Computed values

crystal; case; method; remark; result
amorphous As45Ge14S23.4Te17.6; -; r2SCAN+D3; a learned potential made the glass; formation energy 0.004 eV atom⁻¹
amorphous TeO2; H on O's site, mean over sites; r2SCAN; "the same calculation in HSE06 failed its lab check; a learned potential made the glass"; "ε(0/+) − E_v 2.29 eV; ε(-/0) − E_v 1.40 eV; ε(-/+) − E_v 1.85 eV"
As45S55 glass (at.%); -; r2SCAN+rVV10; a learned potential made the glass; "mean Born charge of As 1.62 e; mean Born charge of S -1.32 e"
Ge26Te34Se40 glass (at.%); -; r2SCAN+rVV10; "a learned potential made the glass; this method failed its lab check; its conductivities tend to be low"; "AF thermal conductivity at 100 K 0.123 W m-1 K-1; AF thermal conductivity at 150 K 0.128 W m-1 K-1; AF thermal conductivity at 200 K 0.130 W m-1 K-1; AF thermal conductivity at 250 K 0.132 W m-1 K-1; AF thermal conductivity at 400 K 0.133 W m-1 K-1; AF thermal conductivity at 500 K 0.133 W m-1 K-1"
amorphous In47Zn27Zr16Ga10 oxide; -; r2SCAN+rVV10; "a learned potential made the glass; this method failed its lab check; its conductivities tend to be low"; AF thermal conductivity at 600 K 0.933 W m-1 K-1
glassy W50Zr50; -; r2SCAN; a learned potential made the glass; "c_v (harmonic, 100 K) 0.132 kJ/(kg K); c_v (harmonic, 150 K) 0.156 kJ/(kg K); c_v (harmonic, 200 K) 0.166 kJ/(kg K); c_v (harmonic, 250 K) 0.171 kJ/(kg K); c_v (harmonic, 300 K) 0.174 kJ/(kg K); c_v (harmonic, 400 K) 0.177 kJ/(kg K)"
As28Sb6Te52Se14 glass (at.%); -; r2SCAN; a learned potential made the glass; static relative permittivity 22.303
O66.67Ti33.33 glass; Fe interstitial defect (Fe_i), mean over sites; HSE06; "this method missed its lab check; a learned potential made the glass"; "ε_vert(+4→+3) − E_VBM 2.31 eV; vertical charge transition level below the CBM, charge +4 to +3 1.94 eV; ε_vert(+3→+2) − E_VBM 3.36 eV; vertical charge transition level below the CBM, charge +3 to +2 0.88 eV; ε_vert(+2→+3) − E_VBM 1.26 eV; vertical charge transition level below the CBM, charge +2 to +3 2.98 eV"